DFT results

| Crystal | Space group | System | Method | Remark | Electron effective mass m* [m_0] |
|---|---|---|---|---|---|
| KInBiH | P3m1, trigonal | - | DFT-LDA | doubtful: the gap is so narrow that the bands may be inverted | 0.04 |
| Ba3Sc2Bi4 | C2/m, monoclinic | (100) plane strained biaxially by -0.75% | WC | - | 1.66 |
| ZnBr2 | I-42d, tetragonal | - | r2SCAN meta-GGA | - | 0.37 |
| C16H4Cl4N4 | P-1 | -0.5% biaxial strain in the (010) plane | r²SCAN+D3(BJ)-ATM | doubtful | 4.19 |
| WCl6 | R-3 | at 1.5 GPa | vdW-DF-C09 | doubtful | 0.99 |
| C4H7BrINTe2 | Cc, monoclinic | at 9 gigapascals | DFT-LDA | - | 1.32 |
| C20H8N2S4 | P21 | at 3 GPa | rev-vdW-DF2 | - | 6.49 |
| Ba2GaNbO6 | P4/mmm, tetragonal | [100] axis strained uniaxially by -1.6% | r²SCAN+D3(BJ)-ATM | - | 0.45 |
| hexagonal HgO | - | (10-10) plane strained biaxially by -0.75% | rev-vdW-DF2 | doubtful: the differences between the cells may be largely numerical noise or rounding | 1.75 |
| AgAs2BiSe6 | - | atomically thin sheet | AM05 | - | 0.12 |
| WSe2 | P-6m2, hexagonal | - | HSE06+D3 | - | 0.53 |
| CsNaOsO4 | I-4 | +1% uniaxial strain along [001] | r2SCAN meta-GGA | - | 4.48 |